Simulation summary

Formula & Space group & Theory & Result \\
\hline
SrMg4Ga & Cmcm & r²SCAN & quadrupole coupling size (Ga) 9.72 MHz; highest NQR line (Ga) 5.01 MHz \\
C12H8MnN4S2 & C2/c & r²SCAN+rVV10 & quadrupole coupling size (S) 34.4 MHz; highest NQR line (S) 17.3 MHz \\
yttrium magnesium copper germanide (Y3Mg3CuGe2) & No. 189 & r²SCAN & quadrupole coupling size (Ge) 24.2 MHz; highest NQR line (Ge) 4.03 MHz \\
cesium rubidium thorium telluride (CsRb3Th2Te6) & No. 12 & r²SCAN+rVV10 & quadrupole coupling size (Th) 971 MHz; highest NQR line (Th) 270 MHz \\
lithium copper zirconium sulfide (LiCuZrS3) & No. 11 & r²SCAN & quadrupole coupling size (Cu) 9.31 MHz; highest NQR line (Cu) 5.35 MHz; field gradient Vzz (Zr) -7.52 ×10²¹ V/m²; field gradient's asymmetry (Zr) 0.98; quadrupole coupling size (Zr) 32.0 MHz; highest NQR line (Zr) 8.49 MHz \\
calcium hafnium selenide (CaHfSe3) & No. 194 & r²SCAN+rVV10 & quadrupole coupling size (Hf) 1184 MHz; highest NQR line (Hf) 254 MHz; field gradient Vzz (Se) 1.45 ×10²¹ V/m²; field gradient's asymmetry (Se) 0.80 \\
potassium sodium telluride (KNaTe) & No. 62 & r²SCAN+rVV10 & quadrupole coupling size (Na) 0.498 MHz; highest NQR line (Na) 0.250 MHz; field gradient Vzz (Te) 3.02 ×10²¹ V/m²; field gradient's asymmetry (Te) 0.76 \\
intermetallic Pd4In3Ga & No. 146 & r²SCAN & quadrupole coupling size (Ga) 31.6 MHz; highest NQR line (Ga) 15.8 MHz \\
intermetallic Ti2Mn3Ru & No. 194 & r²SCAN & quadrupole coupling size (Mn) 16.7 MHz; highest NQR line (Mn) 4.56 MHz; field gradient Vzz (Ru) -3.13 ×10²¹ V/m²; field gradient's asymmetry (Ru) 0.17; quadrupole coupling size (Ru) 34.8 MHz; highest NQR line (Ru) 10.4 MHz \\
strontium manganese molybdenum oxide (Sr3Mn2MoO9) & No. 164 & r²SCAN+U & quadrupole coupling size (Mo) 0.062 MHz; highest NQR line (Mo) 0.018 MHz \\
Ca(OH)F & No. 31 & r²SCAN & quadrupole coupling size (O) 7.53 MHz; highest NQR line (O) 2.26 MHz; field gradient Vzz (H) 4.06 ×10²¹ V/m²; field gradient's asymmetry (H) 0.03; quadrupole coupling size (H) 0.280 MHz; highest NQR line (H) 0.212 MHz \\
europium niobium vanadium oxide (EuNb2V2O11) & No. 166 & r²SCAN & quadrupole coupling size (Nb) 8.26 MHz; highest NQR line (Nb) 1.38 MHz; field gradient Vzz (V) 0.53 ×10²¹ V/m²; field gradient's asymmetry (V) 0.05; quadrupole coupling size (V) 0.661 MHz; highest NQR line (V) 0.142 MHz \\
intermetallic Ca2Mg15In2 & No. 166 & r²SCAN & quadrupole coupling size (In) 32.7 MHz; highest NQR line (In) 5.44 MHz \\
lanthanum nickel aluminum silicide (La2Ni4AlSi) & No. 164 & r²SCAN & quadrupole coupling size (Al) 11.9 MHz; highest NQR line (Al) 3.56 MHz; field gradient Vzz (Si) 3.13 ×10²¹ V/m²; field gradient's asymmetry (Si) 0.00 \\
intermetallic Ba2PdPt3 & No. 166 & r²SCAN & quadrupole coupling size (Pd) 221 MHz; highest NQR line (Pd) 66.2 MHz \\
Rb2NbOF5 & No. 107 & r²SCAN & quadrupole coupling size (Nb) 84.6 MHz; highest NQR line (Nb) 14.1 MHz; field gradient Vzz (O) -5.51 ×10²¹ V/m²; field gradient's asymmetry (O) 0.00; quadrupole coupling size (O) 3.41 MHz; highest NQR line (O) 1.02 MHz \\
lanthanum nickel silicide (LaNi2Si) & No. 166 & r²SCAN & quadrupole coupling size (Ni) 16.0 MHz; highest NQR line (Ni) 8.01 MHz; field gradient Vzz (Si) 3.58 ×10²¹ V/m²; field gradient's asymmetry (Si) 0.00 \\
SrCuIn6 & P4/mmm & r²SCAN & quadrupole coupling size (Cu) 2.22 MHz; highest NQR line (Cu) 1.11 MHz \\
zirconium nickel germanide (ZrNiGe2) & No. 129 & r²SCAN & quadrupole coupling size (Ni) 4.84 MHz; highest NQR line (Ni) 2.42 MHz \\
RbLu(SeO3)2 & No. 186 & r²SCAN & quadrupole coupling size (Lu) 712 MHz; highest NQR line (Lu) 153 MHz \\
intermetallic Ta4GaAl & No. 124 & r²SCAN & quadrupole coupling size (Ga) 27.9 MHz; highest NQR line (Ga) 13.9 MHz; field gradient Vzz (Al) 1.42 ×10²¹ V/m²; field gradient's asymmetry (Al) 0.00; quadrupole coupling size (Al) 5.03 MHz; highest NQR line (Al) 1.51 MHz \\
barium gallium aluminum oxide (BaGaAlO4) & No. 5 & r²SCAN & quadrupole coupling size (Ga) 13.2 MHz; highest NQR line (Ga) 7.28 MHz; field gradient Vzz (Al) 0.81 ×10²¹ V/m²; field gradient's asymmetry (Al) 0.19; quadrupole coupling size (Al) 2.86 MHz; highest NQR line (Al) 0.852 MHz \\
strontium copper arsenide (SrCuAs2) & No. 129 & r²SCAN & quadrupole coupling size (Cu) 8.87 MHz; highest NQR line (Cu) 4.43 MHz \\
intermetallic Ca2NiPd3Ga4 & No. 115 & r²SCAN & quadrupole coupling size (Ni) 3.18 MHz; highest NQR line (Ni) 1.59 MHz \\
calcium ruthenium platinum nitride (Ca2RuPtN) & No. 123 & r²SCAN & quadrupole coupling size (Ru) 203 MHz; highest NQR line (Ru) 60.9 MHz; field gradient Vzz (N) -4.46 ×10²¹ V/m²; field gradient's asymmetry (N) 0.00; quadrupole coupling size (N) 2.21 MHz; highest NQR line (N) 1.65 MHz \\
Pd2GeAs & No. 26 & r²SCAN & quadrupole coupling size (As) 49.2 MHz; highest NQR line (As) 27.9 MHz \\
TlAtO3 & No. 160 & r²SCAN & quadrupole coupling size (O) 7.96 MHz; highest NQR line (O) 2.39 MHz \\
C7H7IO & No. 29 & r²SCAN+rVV10 & quadrupole coupling size (I) 1812 MHz; highest NQR line (I) 543 MHz \\
intermetallic ScZr4Zn & No. 15 & r²SCAN & quadrupole coupling size (Zn) 13.7 MHz; highest NQR line (Zn) 3.72 MHz \\
intermetallic MgNi3Sn2 & No. 191 & r²SCAN & quadrupole coupling size (Ni) 14.5 MHz; highest NQR line (Ni) 7.34 MHz; field gradient Vzz (Sn) -21.9 ×10²¹ V/m²; field gradient's asymmetry (Sn) 0.00 \\
intermetallic BaMg3Pd2 & No. 63 & r²SCAN & quadrupole coupling size (Pd) 144 MHz; highest NQR line (Pd) 43.1 MHz \\
MnIrS3 & R-3 & r²SCAN & quadrupole coupling size (S) 12.1 MHz; highest NQR line (S) 6.16 MHz \\